compound & space group & case & method & remark & result \\
\hline
Sc3GaO & Pm-3m & neutral Ga-on-Sc antisite, 40-atom cell & r2SCAN & - & density of states within about 0.4 eV of the Fermi level 0.614 states/eV per atom \\
Y$_6$Se$_2$S$_3$ & P$\bar{1}$, no. 2 & neutral Y vacancy defect (VY) (next to 3 S and 3 Se), 33-site supercell & r2SCAN & - & density of states within about 0.4 eV of the Fermi level 0.571 states/eV per atom \\
V$_3$Al$_2$C & P4$_1$32, no. 213 & N dopant on a C site (N$_\text{C}$), 1/4 substitution & r2SCAN & - & density of states within about 0.4 eV of the Fermi level 0.497 states/eV per atom \\
YPb$_3$ & Pm$\bar{3}$m, no. 221 & Ca dopant on an Y site (CaY), x_Ca = 12.5% & revTPSS & doubtful & density of states within about 0.4 eV of the Fermi level 0.550 states/eV per atom \\
WSi$_5$C$_6$ & P2, no. 3 & P dopant on a C site (PC) (next to 3 Si and 1 W), 1/12 substitution & PBEsol & - & density of states within about 0.4 eV of the Fermi level 0.329 states/eV per atom \\
Pt2CuGa3 & R-3c & neutral Cu-on-Ga antisite, 24-atom cell & r2SCAN & - & density of states within about 0.4 eV of the Fermi level 0.319 states/eV per atom \\
TaCo2 & Fd-3m & Na substituting for Co, 1 in 16 & PBEsol & - & density of states within about 0.4 eV of the Fermi level 1.356 states/eV per atom; net spin moment of the cell 0.000 μB; largest spin moment on one atom 0.000 μB \\
LaRh$_6$Ge$_3$As & P$\bar{6}$m2, no. 187 & - & SCAN+rVV10 & - & density of states within about 0.4 eV of the Fermi level 0.377 states/eV per atom \\